* the reaction SiH2I2* → SiH2I* + I* on Si-terminated Mo3Si(110) precovered with 7.4 Br per nm², 1.35 nm² cell: rev-vdW-DF2 (remark: the layer rearranges into a higher form than its reference, and a lower one may exist) stretched Si-I bond length in the TS geometry (bond breaking) 2.89 Å, imaginary frequency of the transition state (magnitude, rigid slab) 195 cm⁻¹, transition-state net Bader charge of the adsorbate 0.02 e, ZPE(TS) − ZPE(reactant state) -0.04 eV
* the reaction SiFI* → SiF* + I* on Si-terminated Mo5Si3(110): rev-vdW-DF2 stretched Si-I bond length in the TS geometry (bond breaking) 2.75 Å, imaginary frequency of the transition state (magnitude, rigid slab) 46 cm⁻¹, transition-state net Bader charge of the adsorbate -0.28 e, ZPE(TS) − ZPE(reactant state) -0.01 eV